Computed values

Q: What does r2SCAN+rVV10 give for a perovskite superlattice with SrTiO3 and BaTiO3 layered parallel to the (001) plane (1/1 cation-layer stacking, stress-free) (remark: not checked against measurements)?
A: The energy relative to 0.5 perovskite SrTiO3 + 0.5 perovskite BaTiO3 is 11.5 meV per formula unit.